First-principles data

With PBEsol+DMFT, we obtain for the NiGaO3 (110) surface in R-3 (8.0 Å slab) a max. long-lived d moment (PM state) of 1.033 μB and a largest equal-time local magnetic moment of any d shell of 1.354 μB.
With PBEsol+DMFT, we obtain for CoPdSi in P4/nmm a max. long-lived d moment (PM state) of 0.227 μB and a largest equal-time local magnetic moment of any d shell of 1.357 μB.
Calculations on a substitutional aluminum impurity at the lead site (Al_Pb) in Pb2TiNbO6 in Fm-3m (1 in every 8 substituted) with PBEsol+DMFT yield a max. long-lived d moment (PM state) of 0.150 μB and a largest equal-time local magnetic moment of any d shell of 1.416 μB.
Calculations on TaNb2WC3 in R3m with PBEsol+DMFT yield a max. long-lived d moment (PM state) of 0.107 μB and a largest equal-time local magnetic moment of any d shell of 1.676 μB.
With PBEsol+DMFT, we obtain for filled skutterudite Co4SnSb12 a max. long-lived d moment (PM state) of 0.043 μB and a largest equal-time local magnetic moment of any d shell of 1.328 μB.
Calculations on Zr3FeAl3Si2 in P-62m with PBEsol+DMFT yield a max. long-lived d moment (PM state) of 0.309 μB, a largest equal-time local magnetic moment of any d shell of 1.731 μB and a quasiparticle mass renormalisation of 1.119.
With PBEsol+DMFT, we obtain for ZrNbFe3Co in R3m (remark: not the ground state) a max. long-lived d moment (PM state) of 0.645 μB, a largest equal-time local magnetic moment of any d shell of 1.913 μB and a quasiparticle mass renormalisation of 1.760.
Calculations on the Fe4CoPt3 (100) surface in I4/mmm (3.8 Å slab) with PBEsol+DMFT yield a max. long-lived d moment (PM state) of 2.933 μB and a largest equal-time local magnetic moment of any d shell of 3.041 μB.
With PBEsol+DMFT, we obtain for the (100) surface of LuCoH3 in Cmcm (3.5 Å film) a max. long-lived d moment (PM state) of 0.831 μB and a largest equal-time local magnetic moment of any d shell of 1.435 μB.
With PBEsol+DMFT, we obtain for a substitutional gold impurity at the nickel site (Au_Ni) (site 3 of 3) in CrNi7 in P-6m2 (1 in every 21 substituted) a max. long-lived d moment (PM state) of 2.433 μB and a largest equal-time local magnetic moment of any d shell of 3.042 μB.
Calculations on the H2V2O5 (100) surface in C2/m (6.0 Å slab) with PBEsol+DMFT yield a max. long-lived d moment (PM state) of 0.829 μB, a largest equal-time local magnetic moment of any d shell of 1.589 μB and a quasiparticle mass renormalisation of 3.856.
With PBEsol+DMFT, we obtain for a substitutional iron impurity at the manganese site (Fe_Mn) (12-fold site) in Mn2Ge in I4/mmm (25% Fe substitution) a max. long-lived d moment (PM state) of 2.317 μB and a largest equal-time local magnetic moment of any d shell of 2.856 μB.
Calculations on a substitutional zirconium impurity at the titanium site (Zr_Ti) in B11 TiAg in P4/nmm (1 in every 16 substituted) with PBEsol+DMFT yield a max. long-lived d moment (PM state) of 0.097 μB and a largest equal-time local magnetic moment of any d shell of 1.672 μB.
Calculations on Zr3Co2Sn3 in P-62m with PBEsol+DMFT yield a max. long-lived d moment (PM state) of 0.283 μB, a largest equal-time local magnetic moment of any d shell of 1.460 μB and a quasiparticle mass renormalisation of 1.280.
Calculations on the K2Pd3Te4 (001) surface in Fmmm (6.7 Å slab) with PBEsol+DMFT yield a max. long-lived d moment (PM state) of 0.010 μB and a largest equal-time local magnetic moment of any d shell of 0.710 μB.
Calculations on a substitutional lead impurity at the titanium site (Pb_Ti) in TiCo in Pm-3m (1 in every 16 substituted) with PBEsol+DMFT yield a max. long-lived d moment (PM state) of 0.515 μB and a largest equal-time local magnetic moment of any d shell of 1.624 μB.
With PBEsol+DMFT, we obtain for the Mg3Y3RhPd2 (10-10) surface in P-62m (12.6 Å slab) a max. long-lived d moment (PM state) of 0.013 μB, a largest equal-time local magnetic moment of any d shell of 1.009 μB and a quasiparticle mass renormalisation of 1.006.
Calculations on MgNb2S4 in Pnnm with PBEsol+DMFT yield a max. long-lived d moment (PM state) of 0.047 μB and a largest equal-time local magnetic moment of any d shell of 1.656 μB.
With PBEsol+DMFT, we obtain for a substitutional sulfur impurity at the oxygen site (S_O) (next to 2 Fe) in Ba3ZrFe2O9 in P-3m1 (11.1% S substitution) a max. long-lived d moment (PM state) of 3.927 μB and a largest equal-time local magnetic moment of any d shell of 4.067 μB.
Calculations on ScVAu4 in P4/mmm with PBEsol+DMFT yield a max. long-lived d moment (PM state) of 2.352 μB and a largest equal-time local magnetic moment of any d shell of 2.844 μB.
Calculations on Cu substituting for Ni in NbNi3Se4 in P-43m (1 in 12) with PBEsol+DMFT yield a max. long-lived d moment (PM state) of 0.437 μB and a largest equal-time local magnetic moment of any d shell of 1.660 μB.
Calculations on V6Ge2P in P31m with PBEsol+DMFT yield a max. long-lived d moment (PM state) of 0.304 μB and a largest equal-time local magnetic moment of any d shell of 1.892 μB.
Calculations on a substitutional iron impurity at the silicon site (Fe_Si) in B20 CoSi (1 in every 16 substituted) with PBEsol+DMFT yield a max. long-lived d moment (PM state) of 2.538 μB and a largest equal-time local magnetic moment of any d shell of 2.759 μB.
Calculations on Sc2CrCo3 in C2/m with PBEsol+DMFT yield a max. long-lived d moment (PM state) of 2.947 μB and a largest equal-time local magnetic moment of any d shell of 3.333 μB.
Calculations on a substitutional boron impurity at the nitrogen site (B_N) (next to 3 Hf and 3 Nb) in Hf2NbCr2N5 in R3m (1 in every 20 substituted) with PBEsol+DMFT yield a max. long-lived d moment (PM state) of 2.739 μB and a largest equal-time local magnetic moment of any d shell of 2.994 μB.
Calculations on the LaRhGa (100) surface in P4/nmm (10.7 Å slab) with PBEsol+DMFT yield a max. long-lived d moment (PM state) of 0.039 μB, a largest equal-time local magnetic moment of any d shell of 1.206 μB and a quasiparticle mass renormalisation of 1.022.
Calculations on MnCo2Fe3 in P-3m1 with PBEsol+DMFT yield a max. long-lived d moment (PM state) of 2.020 μB and a largest equal-time local magnetic moment of any d shell of 2.721 μB.
Calculations on Y2Ni2Ga in Immm with PBEsol+DMFT yield a max. long-lived d moment (PM state) of 0.051 μB, a largest equal-time local magnetic moment of any d shell of 1.010 μB and a quasiparticle mass renormalisation of 1.159.
Calculations on a neutral Se vacancy (next to 1 Ag and 3 Sn) in Ag2CoSn3Se8 in R-3m (28-atom cell) with PBEsol+DMFT yield a max. long-lived d moment (PM state) of 0.893 μB and a largest equal-time local magnetic moment of any d shell of 1.579 μB.
With PBEsol+DMFT, we obtain for La2FeAlO6 in I4/m (remark: not the ground state) a max. long-lived d moment (PM state) of 4.672 μB and a largest equal-time local magnetic moment of any d shell of 4.702 μB.
Calculations on a substitutional nickel impurity at the copper site (Ni_Cu) in stannite Cu2ZnGeS4 in I-42m (1 in every 10 substituted) with PBEsol+DMFT yield a max. long-lived d moment (PM state) of 0.898 μB and a largest equal-time local magnetic moment of any d shell of 1.044 μB.
Calculations on the (10-11) surface of HfMn6Sn6 in P6/mmm (4.1 Å film) with PBEsol+DMFT yield a max. long-lived d moment (PM state) of 3.484 μB and a largest equal-time local magnetic moment of any d shell of 3.640 μB.